Computed values

Rb₂HgAsI₆ (Fm-3m, #225); r2SCAN+rVV10; current spin polarization (I_maj − I_min)/(I_maj + I_min) 0.00 %; root mean square Fermi velocity 7.60 10⁵ m/s; smallest unscreened plasma frequency for any polarisation direction 2.79 eV; product of bulk resistivity and electron mean free path 50.8 10⁻¹⁶ Ω m²; (ρλ)_min (best transport axis) 50.8 10⁻¹⁶ Ω m²; resistivity times electron mean free path along the axis where the product is largest 50.8 10⁻¹⁶ Ω m²
TaZn₃ (Pm-3m, #221); r²SCAN; current spin polarization (I_maj − I_min)/(I_maj + I_min) 0.00 %; smallest unscreened plasma frequency for any polarisation direction 4.87 eV; ħω_p (largest principal component) 4.87 eV; product of bulk resistivity and electron mean free path 15.0 10⁻¹⁶ Ω m²; (ρλ)_min (best transport axis) 15.0 10⁻¹⁶ Ω m²; resistivity times electron mean free path along the axis where the product is largest 15.0 10⁻¹⁶ Ω m²
Ca₂Ni₂In (Cmmm, #65); r²SCAN; current spin polarization (I_maj − I_min)/(I_maj + I_min) 12 %; smallest unscreened plasma frequency for any polarisation direction 4.37 eV; ħω_p (largest principal component) 4.52 eV; product of bulk resistivity and electron mean free path 13.8 10⁻¹⁶ Ω m²; (ρλ)_min (best transport axis) 12.4 10⁻¹⁶ Ω m²; resistivity times electron mean free path along the axis where the product is largest 15.6 10⁻¹⁶ Ω m²
CdI2-type rhodium ditelluride; r²SCAN; current spin polarization (I_maj − I_min)/(I_maj + I_min) 0.00 %; smallest unscreened plasma frequency for any polarisation direction 4.57 eV; ħω_p (largest principal component) 5.96 eV; product of bulk resistivity and electron mean free path 12.3 10⁻¹⁶ Ω m²; (ρλ)_min (best transport axis) 10.7 10⁻¹⁶ Ω m²; resistivity times electron mean free path along the axis where the product is largest 17.7 10⁻¹⁶ Ω m²